Compound & System & Functional & Shortest P-Ru distance [Å] & Bader charge of the P solute [e] & Expansion normal to the boundary, relative to the clean one [Å] \\
\hline
P solute at the (20-21)[1-210] STGB in hcp Ru & substituted for Ru, areal solute concentration 1.39 atoms/nm² & DFT-r2SCAN & 2.29 & -0.31 & -0.03 \\